Calculated properties

tetragonal Li2CsCl3 in P-4m2 by HSE → theoretical E_g (direct) 6.841 eV, Voigt–Reuss–Hill shear modulus 10.64 GPa, Young's modulus (Voigt–Reuss–Hill average) 27.38 GPa, C11 38.80 GPa, C12 9.37 GPa, C13 17.31 GPa
cubic AlPtPdHf in F-43m by GGA-PBEsol (remark: without LO-TO splitting) → ω_max(Γ) 236 cm⁻¹
rhombohedral Cu6Pt in R-3, on the lattice of NiCu6 by GGA-PBEsol → bulk elastic modulus 257 GPa
tetragonal Ni3Rh3Fe in I4mm, on the lattice of FeCo3Ni3 by HSE → magnetic moment per atom 1.22 μB per atom
cubic GaCsO2 in Fd-3m by HSE → theoretical bandgap 4.85 eV
trigonal PdCoIr2Si2 in P3m1, -2% biaxial strain in the (0001) plane by HSEsol (remark: doubtful) → volume 12.8 Å³/atom
AuFeFBr3 in P1 by rev-vdW-DF2 (remark: doubtful) → conduction-band effective mass 8.02 m0
monoclinic La3Te2S2 in C2/m by MS0 → theoretical bandgap 0.00 eV
3R-NbS2 by rVV10 → C13 11.80 GPa, C33 52.49 GPa, C44 8.58 GPa, ν (Hill average) 0.292
FeTi2Si2 in C2/m by r2SCAN+rVV10 → DOS within ~0.2 eV of E_F 0.501 states/eV per atom
trigonal GeBi2Sb2S7 in P-3m1 by LDA → C44 37.60 GPa, ν (Hill average) 0.227
cubic PbSn3Ag2 in Pn-3m by r²SCAN → bulk elastic modulus 59 GPa
trigonal CaS2 in P-3m1 by rev-vdW-DF2 → E_f -0.86 eV per atom
delta-Ni2Al3 in P-3m1, +1.5% shear strain between [1-100] and [0001] by HSE12 → DOS within ~0.2 eV of E_F 0.186 states/eV per atom
Hf2SeS in P-3m1, on the lattice of Ti2SeS by HSE → theoretical bandgap 0.00 eV
tetragonal Al3B2Sb5 in I-4m2, -4.5% biaxial strain in the (001) plane by GGA-PBEsol (remark: doubtful: two programs disagree under PBEsol) → energy relative to the unstrained structure 37.86 meV per atom